DFT results

formula & space group & theory & formation energy [eV per atom] \\
\hline
Sc₂TiMn & Fm3̄m & r2SCAN & 0.00 \\
PtHfIrO₆ & Pca2₁ & r2SCAN & -1.72 \\
SrNbVO6 & P4/mmm & r2SCAN & -2.84 \\
Cs7(CN)Br6 & P1 & r2SCAN & -1.69 \\
NiAl₃O₆ & R3 & r2SCAN & -2.71 \\
HfTiPd6 & Fm-3m & r2SCAN & -0.75 \\
RhAu₃Sb₂ & P2₁/c & r2SCAN+rVV10 & -0.20 \\
Ca₂MoCu & Pmc2₁ & r2SCAN & 0.02 \\
Ta₃B & Pmmn & r2SCAN & -0.44 \\
Ba₃ScInN₄ & Pmm2 & r2SCAN & -0.82 \\
Co₂In₂Si₃ & P3̄m1 & r2SCAN & -0.27 \\
BaThZr₂ON₄ & P4/mmm & r2SCAN & -2.05 \\
K₂VO(SO₄)₂ & Cc & r2SCAN+U+rVV10 & -2.01 \\
Ir₂WTe₆ & P2₁/m & r2SCAN+rVV10 & -0.17 \\
BiAlRuTe₅ & Pmn2₁ & r2SCAN+rVV10 & -0.27 \\
CsSrFe3O6 & P21 & r2SCAN+U & -1.99 \\